- H/Si(100)-(2×1) at one H per dimer atom, reaction Si-H* + HfCp(NMe2)3 → Si-Hf(C5H5)(NMe2)2* + HNMe2 (HfCp(NMe2)3 = (cyclopentadienyl)tris(dimethylamido)hafnium), in-plane cell area 1.18 nm²: rev-vdW-DF2//r2SCAN+rVV10 (remark: r2SCAN+rVV10 missed its lab check on barriers) activation barrier relative to the adsorbed state 0.57 eV, energy of the transition state with respect to the separated reactants -0.07 eV
- β-Si3N4(0001) with 6.0 NH2 and 6.0 NH per nm², etch step (*N)2(*NH)SiH + HF(g) + H2O(g) → (*N)2(*NH)SiF + H2(g) + H2O(g) (HF replacing H, with H2O as the proton's relay), 1.50 nm² cell: rev-vdW-DF2//r2SCAN+rVV10 (remark: r2SCAN+rVV10 missed its lab check on barriers; a higher saddle may lie on the way) E<sub>a</sub> (from the adsorbed state) 1.84 eV, energy of the transition state with respect to the infinitely separated reactants 0.62 eV, E(TS) − E(adsorbed products) 2.60 eV
- Si<sub>0.5</sub>Ge<sub>0.5</sub>(100) (2×1) reconstruction with one H on each atom of the dimers, etch step (*Ge)2GeF2 + HF(g) + H2O(g) → (*Ge)GeF3 + *GeH + H2O(g) (HF breaking the Ge-Ge back bond, with H2O as the proton's relay; once the site has reacted with 1 HF), 1.22 nm² slab cell: HSE06-D3(BJ)//r2SCAN+rVV10 (remark: r2SCAN+rVV10 missed its lab check on barriers; one random arrangement of the alloy) E<sub>a</sub> from the adsorbed state 1.85 eV, E<sub>TS</sub> − E<sub>separated</sub> reactants 0.96 eV, reverse reaction barrier with the products still adsorbed 1.21 eV
- clean alpha-Al<sub>2</sub>O<sub>3</sub> (0001), reaction HfCl3* → HfCl2* + Cl* (further dissociation; following HfCl4 → HfCl3* + Cl*; the grafted Hf is bonded to three O of the surface), in-plane supercell area 1.37 nm²: ωB97M-V//r2SCAN+rVV10 (remark: not checked against measurements; a lower path may exist) energy barrier measured from the start of the path 2.60 eV, barrier for the reverse reaction 0.93 eV
- α-cristobalite SiO<sub>2</sub>(101) terminated by 4.9 non-geminal single silanol groups per nm², reaction O-Mo(NtBu)2(NMe2)* + H2O → O-Mo(NtBu)(NHtBu)(NMe2)(OH)* (addition across a double bond; following O-H* + Mo(NtBu)2(NMe2)2 → O-Mo(NtBu)2(NMe2)* + HNMe2; the grafted Mo is bonded to one O of the surface), in-plane supercell area 1.63 nm²: ωB97M-V//r2SCAN+rVV10 (remark: not checked against measurements) E<sub>a</sub> from the adsorbed state 1.17 eV, E<sub>TS</sub> − E(separated reactants) 0.97 eV, barrier for the reverse reaction 0.87 eV, ΔE‡_overall, largest rise from any state to a subsequent one 1.17 eV
- bare Cu(111) surface, reaction Ru(chd)(CO)3 → Ru(CO)3* + chd* (Ru(chd)(CO)3 = tricarbonyl(1,3-cyclohexadiene)ruthenium), in-plane cell area 0.88 nm²: RPBE//r2SCAN+rVV10 (remark: r2SCAN+rVV10 missed its lab check on barriers; a lower path may exist; a lower, reacted state exists; crowded by its periodic images) activation barrier relative to the adsorbed state 0.06 eV
- a-HfO<sub>2</sub> (6.7 OH/nm²) after dissociative adsorption of MoOCl<sub>4</sub> into MoOCl<sub>3</sub>* and Cl*, reaction MoOCl3* + H2 → MoHCl3(OH)* (with further changes of bonds), in-plane cell area 1.19 nm²: rev-vdW-DF2//r2SCAN+rVV10 (remark: not checked against measurements; one patch of a glass that a learned potential made; other bonds change too; the precursor's own reaction is doubtful; the reference surface relaxed to a lower form) activation barrier relative to the adsorbed state 1.79 eV, energy of the transition state with respect to the separated reactants 1.76 eV, ΔE<sub>r</sub> for forming the adsorbed products from the non-interacting reactants, with the surface annealed 0.22 eV
- bare W(110), reaction C7H5O* + H2O → benzaldehyde + OH* at a full inhibitor layer of benzaldehyde (bound by benzaldehyde → C7H5O* + ½ H2; 2.0 per nm²), 1.48 nm² cell: RPBE//r2SCAN+rVV10 (remark: r2SCAN+rVV10 missed its lab check on layers' densities and losses; includes a rearrangement of the surface) activation barrier relative to the adsorbed state 0.42 eV
- bare Ru(0001), reaction Ti(NMe2)4 → Ti(NMe2)3* + NMe2* (Ti(NMe2)4 = tetrakis(dimethylamido)titanium), 1.01 nm² cell: rev-vdW-DF2//r2SCAN+rVV10 (remark: r2SCAN+rVV10 missed its lab check on barriers; crowded by its periodic images) activation barrier relative to the adsorbed state 0.71 eV
- fluorinated monoclinic ZrO2(-111), with 18.0 F per nm², ligand transfer F* + TiCl4 → Cl* + TiFCl3, which hands Cl to a top Zr atom (originally bonded to 5 F and 3 O), 1.33 nm² cell: rev-vdW-DF2//r2SCAN+rVV10 (remark: r2SCAN+rVV10 missed its lab check on barriers; a higher saddle may lie on the way; a lower path may exist; the starting site has a lower form; the surface is metastable, as it has a lower form) E<sub>a</sub> from the adsorbed state 0.61 eV, E<sub>TS</sub> − E<sub>separated</sub> reactants 0.10 eV, reverse reaction barrier with the products still adsorbed 0.28 eV
- H-covered (0001) surface of GaN, reaction GaCl(g) + H* → GaHCl* (insertion in a surface bond) at a surface Ga atom, 0.75 ML H coverage, 1.05 nm² surface cell: HSE06-D3(BJ)//r2SCAN+rVV10 (remark: not checked against measurements) E<sub>a</sub> from the adsorbed state 2.00 eV, E<sub>TS</sub> − E(separated reactants) 0.01 eV, barrier for the reverse reaction 1.92 eV
- amorphous TiO2 with 4.1 OH per nm², reaction SiMe2(NMe2)2 → SiMe2(NMe2)* + NMe2* (SiMe2(NMe2)2 = bis(dimethylamino)dimethylsilane), 1.46 nm² cell: r2SCAN+rVV10 (remark: this method missed its lab check on barriers; a lower path may exist; one patch of a glass that a learned potential made) activation barrier relative to the adsorbed state 0.97 eV, energy of the transition state with respect to the separated reactants -0.41 eV
- a-Ta<sub>2</sub>O<sub>5</sub> slab with 4.7 surface OH per nm², reaction O-H* + MoO2(acac)2 → O-MoO(OH)(acac)2* (MoO2(acac)2 = bis(acetylacetonato)dioxomolybdenum), in-plane cell area 1.27 nm²: rev-vdW-DF2//r2SCAN+rVV10 (remark: r2SCAN+rVV10 missed its lab check on barriers; one patch of a glass that a learned potential made; the slab has a lower form) activation barrier relative to the adsorbed state 0.97 eV, energy of the transition state with respect to the separated reactants -0.68 eV
- 4H-SiC(000-1) with all other sites capped by H, reaction C2H4(g) → C2H4* (addition to dangling bonds; one C atom bonds to the bare site) at a bare C atom, co-adsorbed H on an adjacent C, slab supercell with 0.98 nm² surface area per side: rev-vdW-DF2//r2SCAN+rVV10 (remark: r2SCAN+rVV10 missed its lab check on barriers) E<sub>a</sub> from the adsorbed state 0.10 eV, E<sub>TS</sub> − E(separated reactants) -0.10 eV, barrier for the reverse reaction 0.69 eV, ΔE‡_overall, largest rise from any state to a subsequent one 0.10 eV
- F-covered Ge(111), reaction H2(g) + F* → H* + HF(g) (exchange with a surface group; the two bonds swap partners) at a surface Ge atom, 1.25 nm² cell: HSE06-D3(BJ)//r2SCAN+rVV10 with a ωB97M-V cluster correction (remark: not checked against measurements) E<sub>a</sub> from the adsorbed state 1.76 eV, E<sub>TS</sub> − E(separated reactants) 1.71 eV
- Si<sub>28</sub>B<sub>6</sub>P<sub>4</sub>O<sub>75</sub> model of BPSG with three B and two P for every 14 Si, reaction P=O + NH3 → P(NH2)-OH of one molecule with one P=O bond, on average for 3 bonds taken as representative: r2SCAN+rVV10 (remark: barely checked against measurements; the glass is a bond-switching model; probably about 0.2 eV too low, to judge by coupled cluster on molecules; at some sites it includes the molecule's move from another atom, where it may react more easily) barrier to reaction from the molecule's energetically most favourable state beside the bond 1.45 eV